{"formula": "palladium selenite", "case": "neutral vacancy on the selenium sublattice in a sheet, 20-atom cell, μi = μi(pure element)", "xc": "DFT-LDA", "remark": "doubtful: it includes the strain energy of another functional's geometry", "defect formation enthalpy ΔHf [eV]": 3.70}
{"formula": "tetragonal PbTiO3", "sg": "P4mm", "case": "neutral Pb vacancy, under +0.5% of biaxial strain in the (001) plane, 30-atom cell, from the pure elements", "xc": "DFT-LDA", "remark": "doubtful: it includes the strain energy of another functional's geometry", "defect formation enthalpy ΔHf [eV]": 5.07}
{"formula": "barium iodide", "sg": "P31m", "case": "neutral barium self-interstitial, 27-atom simulation cell, Ba-rich chemical potentials", "xc": "DFT (PBE)", "remark": "doubtful", "defect formation enthalpy ΔHf [eV]": 0.81}
{"formula": "Ge2SSe", "sg": "Pmn2_1", "case": "neutral antisite sulfur on the selenium sublattice, biaxially strained by +2.4% in the (010) plane (ordered-cell indices), supercell of 32 atoms, chemical potentials of the pure elements", "xc": "r2SCAN meta-GGA", "remark": "doubtful: it includes the strain energy of another functional's geometry", "defect formation enthalpy ΔHf [eV]": -0.10}